DFT results

Ca2MgS3 [Immm]
functional: v2-sregTM
harmonic mean of the directional hole effective masses: 0.535 m₀

tetragonal potassium zinc oxide K2ZnO2 [I4/mmm, tetragonal]
functional: PBEsol
remark: doubtful: two programs disagree under PBEsol
harmonic mean of the directional hole effective masses: 2.393 m₀

NaHSe [P21/m]
functional: rSCAN
remark: doubtful
harmonic mean of the directional hole effective masses: 0.713 m₀

K2ThI5Br [Cm]
functional: HSE06+D3(BJ)
harmonic mean of the directional hole effective masses: 0.991 m₀
frequency of the highest optical mode at Γ in the computed cell: 175.5 cm-1

rhombohedral ordered Sc0.8Ga0.2N [R-3m, rhombohedral]
functional: r2SCAN+D3(BJ)
harmonic mean of the directional hole effective masses: 0.656 m₀

triclinic AlPOSe3 [P1, triclinic]
functional: r2SCAN
harmonic mean of the directional hole effective masses: 1.189 m₀

monoclinic calcium strontium tungsten oxide Ca2SrWO6 [C2/m, monoclinic]
functional: r2SCAN
remark: doubtful
harmonic mean of the directional hole effective masses: 2.908 m₀

Y2SnS4 [C2/m]
functional: r2SCAN
harmonic mean of the directional hole effective masses: 0.592 m₀

tetragonal Zn3TeN4 [I-42m, tetragonal]
functional: r2SCAN
harmonic mean of the directional hole effective masses: 0.263 m₀

rock-salt CsF [Fm-3m, cubic]
functional: r2SCAN
harmonic mean of the directional hole effective masses: 1.966 m₀

tetragonal cesium calcium arsenide CsCa4As3 [P4/mmm, tetragonal]
functional: TPSS
harmonic mean of the directional hole effective masses: 0.473 m₀

tetragonal TaAsO5 [P4/nmm, tetragonal]
functional: LDA
remark: doubtful
harmonic mean of the directional hole effective masses: 2.548 m₀

orthorhombic chromium gallium sulfide CrGaS3 [Cmc21, orthorhombic]
functional: r2SCAN+rVV10
harmonic mean of the directional hole effective masses: 1.759 m₀
frequency of the highest optical mode at Γ in the computed cell: 415.7 cm-1
maximum local spin moment: 2.891 Bohr magnetons

hexagonal lithium strontium arsenide LiSrAs [P-6m2, hexagonal]
functional: PBEsol+D3(BJ)
harmonic mean of the directional hole effective masses: 0.499 m₀

trigonal strontium arsenide Sr3As2 [P-3m1, trigonal]
functional: AM05
harmonic mean of the directional hole effective masses: 0.264 m₀

In2NbVO8 [P2]
functional: WC
remark: doubtful
harmonic mean of the directional hole effective masses: 2.048 m₀

orthorhombic strontium zinc oxide Sr2ZnO3 [Immm, orthorhombic]
functional: MGGAC
remark: doubtful
harmonic mean of the directional hole effective masses: 1.075 m₀

Na2ThBr2I4 [C2/m]
functional: TASK
remark: doubtful
harmonic mean of the directional hole effective masses: 1.952 m₀

monoclinic potassium calcium lead oxide K2CaPbO4 [P2/m, monoclinic]
functional: r2SCAN
harmonic mean of the directional hole effective masses: 1.728 m₀

orthorhombic magnesium tungsten oxide MgWO4 [Cmcm, orthorhombic]
functional: vdW-DF-cx
harmonic mean of the directional hole effective masses: 1.473 m₀

tetragonal BeCdGe2As4 [I-4, tetragonal]
functional: r2SCAN
harmonic mean of the directional hole effective masses: 0.130 m₀
Hill shear modulus: 41.68 GPa
Hill-averaged Young's modulus: 104.0 GPa
c11: 107.5 GPa
c12: 48.61 GPa

MgBeZn2S4 [R3m]
functional: LMBJ
harmonic mean of the directional hole effective masses: 0.745 m₀

tetragonal CdGa2SiAs4 [I-42m, tetragonal]
functional: TASK
harmonic mean of the directional hole effective masses: 0.179 m₀

Mg2SnHg3Se3Te3 [Cm]
functional: TASK
remark: doubtful
harmonic mean of the directional hole effective masses: 1.561 m₀

tetragonal Cs5AgO2Te [P4/mmm, tetragonal]
functional: PBEsol+U
remark: doubtful
harmonic mean of the directional hole effective masses: 1.567 m₀

monoclinic Ca2AlGeP [P21/m, monoclinic]
functional: r2SCAN
remark: doubtful: the gap is so narrow that the bands may be inverted
harmonic mean of the directional hole effective masses: 0.247 m₀

trigonal BaFeSeO6 [P312, trigonal]
functional: PBEsol
remark: doubtful: the gap is so narrow that the bands may be inverted
harmonic mean of the directional hole effective masses: 1.824 m₀

rhombohedral cesium beryllium antimonide Cs4BeSb2 [R-3m, rhombohedral]
functional: LAK
harmonic mean of the directional hole effective masses: 1.337 m₀

LiAlI4 [I-4]
functional: SG4
remark: doubtful: it relaxed to a cell whose proportions differ from the given one's by over 8%
harmonic mean of the directional hole effective masses: 1.377 m₀

rhombohedral lithium iron zirconium oxide LiFeZr2O6 [R3, rhombohedral]
functional: vdW-DF-cx+U
remark: doubtful
harmonic mean of the directional hole effective masses: 2.080 m₀

rhombohedral potassium lutetium telluride KLuTe2 [R-3m, rhombohedral]
functional: BEEF-vdW
harmonic mean of the directional hole effective masses: 0.312 m₀

orthorhombic lithium aluminum tantalum oxide LiAl2TaO6 [Pnnm, orthorhombic]
functional: LDA
harmonic mean of the directional hole effective masses: 1.663 m₀